DFT results

BiZrGe2O8 (space group I-4m2) / r²SCAN (remark: has imaginary modes; may be too low, without LO-TO splitting) / phonon cut-off frequency ν_max: 863 cm^-1
monoclinic ordered AgGaSe₀.₅S₁.₅ (space group No. 5) / r²SCAN / phonon cut-off frequency ν_max: 381 cm^-1 / maximum longitudinal phonon frequency at the Gamma point: 381 cm^-1 / ⟨ωph⟩: 179 cm^-1 / Debye characteristic temperature from the first moment of the phonon spectrum: 344 K / max. phononic bandgap width: 34 cm^-1 / zero-point vibrational energy: 33.4 meV atom⁻¹
orthorhombic AsCs₂LiO₄ (space group No. 36) / r²SCAN / phonon cut-off frequency ν_max: 853 cm^-1 / maximum longitudinal phonon frequency at the Gamma point: 852 cm^-1 / ⟨ωph⟩: 310 cm^-1 / Debye characteristic temperature from the first moment of the phonon spectrum: 595 K / max. phononic bandgap width: 269 cm^-1 / zero-point vibrational energy: 57.7 meV atom⁻¹
monoclinic Cu₂HgS₂Se₂Si (space group No. 5) / r²SCAN / phonon cut-off frequency ν_max: 501 cm^-1 / maximum longitudinal phonon frequency at the Gamma point: 501 cm^-1 / ⟨ωph⟩: 187 cm^-1 / Debye characteristic temperature from the first moment of the phonon spectrum: 359 K / max. phononic bandgap width: 89 cm^-1 / zero-point vibrational energy: 34.8 meV atom⁻¹
tetragonal Sr₅Mn₅O₁₃ (strontium manganese oxide) (space group No. 83) / r²SCAN+U / phonon cut-off frequency ν_max: 741 cm^-1 / maximum longitudinal phonon frequency at the Gamma point: 721 cm^-1 / ⟨ωph⟩: 315 cm^-1 / Debye characteristic temperature from the first moment of the phonon spectrum: 604 K / max. phononic bandgap width: 19 cm^-1 / zero-point vibrational energy: 58.5 meV atom⁻¹
tetragonal aurous iodide (space group No. 138) / r²SCAN+rVV10 / phonon cut-off frequency ν_max: 200 cm^-1 / ⟨ωph⟩: 80 cm^-1 / Debye characteristic temperature from the first moment of the phonon spectrum: 154 K / max. phononic bandgap width: 18 cm^-1 / zero-point vibrational energy: 15.0 meV atom⁻¹ / gravimetric heat capacity at constant volume (298 K): 0.151 kJ/(kg K)
tetragonal BGeLiO₄ (space group No. 82) / r²SCAN / phonon cut-off frequency ν_max: 1095 cm^-1 / maximum longitudinal phonon frequency at the Gamma point: 1095 cm^-1 / ⟨ωph⟩: 530 cm^-1 / Debye characteristic temperature from the first moment of the phonon spectrum: 1017 K / max. phononic bandgap width: 128 cm^-1 / zero-point vibrational energy: 98.5 meV atom⁻¹
tetragonal Ca₂MgF₆ (calcium magnesium fluoride) (space group No. 136) / r²SCAN / phonon cut-off frequency ν_max: 545 cm^-1 / maximum longitudinal phonon frequency at the Gamma point: 545 cm^-1 / ⟨ωph⟩: 270 cm^-1 / Debye characteristic temperature from the first moment of the phonon spectrum: 517 K / max. phononic bandgap width: 0 cm^-1 / zero-point vibrational energy: 50.1 meV atom⁻¹
calcium-ferrite-type CaGa2O4 (space group Pnma) / r²SCAN / phonon cut-off frequency ν_max: 679 cm^-1 / ⟨ωph⟩: 360 cm^-1 / Debye characteristic temperature from the first moment of the phonon spectrum: 691 K / max. phononic bandgap width: 0 cm^-1 / zero-point vibrational energy: 67.0 meV atom⁻¹ / gravimetric heat capacity at constant volume (298 K): 0.551 kJ/(kg K)
rhombohedral O₆SbScZn₂ (space group No. 146) / r²SCAN / phonon cut-off frequency ν_max: 732 cm^-1 / maximum longitudinal phonon frequency at the Gamma point: 732 cm^-1 / ⟨ωph⟩: 354 cm^-1 / Debye characteristic temperature from the first moment of the phonon spectrum: 679 K / max. phononic bandgap width: 45 cm^-1 / zero-point vibrational energy: 65.8 meV atom⁻¹
monoclinic iron titanium trioxide (space group No. 9) / r²SCAN+U / phonon cut-off frequency ν_max: 759 cm^-1 / maximum longitudinal phonon frequency at the Gamma point: 759 cm^-1 / ⟨ωph⟩: 356 cm^-1 / Debye characteristic temperature from the first moment of the phonon spectrum: 683 K / max. phononic bandgap width: 60 cm^-1 / zero-point vibrational energy: 66.3 meV atom⁻¹
trigonal BaBiO₆Sb (space group No. 163) / r²SCAN / phonon cut-off frequency ν_max: 645 cm^-1 / ⟨ωph⟩: 336 cm^-1 / Debye characteristic temperature from the first moment of the phonon spectrum: 644 K / max. phononic bandgap width: 95 cm^-1 / zero-point vibrational energy: 62.4 meV atom⁻¹ / gravimetric heat capacity at constant volume (298 K): 0.309 kJ/(kg K)
BiScO3 (space group R3c) / r²SCAN / phonon cut-off frequency ν_max: 668 cm^-1 / ⟨ωph⟩: 302 cm^-1 / Debye characteristic temperature from the first moment of the phonon spectrum: 579 K / max. phononic bandgap width: 71 cm^-1 / zero-point vibrational energy: 56.1 meV atom⁻¹ / gravimetric heat capacity at constant volume (298 K): 0.338 kJ/(kg K)
linarite (CuH₂O₆PbS) / r²SCAN+rVV10 / phonon cut-off frequency ν_max: 3577 cm^-1 / maximum longitudinal phonon frequency at the Gamma point: 3577 cm^-1 / ⟨ωph⟩: 650 cm^-1 / Debye characteristic temperature from the first moment of the phonon spectrum: 1246 K / max. phononic bandgap width: 1814 cm^-1 / zero-point vibrational energy: 120.8 meV atom⁻¹
Zr9Mo4Fe (space group P63/mmc) / r²SCAN / phonon cut-off frequency ν_max: 242 cm^-1 / ⟨ωph⟩: 149 cm^-1 / Debye characteristic temperature from the first moment of the phonon spectrum: 286 K / max. phononic bandgap width: 0 cm^-1 / zero-point vibrational energy: 27.7 meV atom⁻¹ / gravimetric heat capacity at constant volume (298 K): 0.264 kJ/(kg K)
AgAs2O6 (space group C2/m) / r²SCAN (remark: has imaginary modes; may be too low, without LO-TO splitting) / phonon cut-off frequency ν_max: 761 cm^-1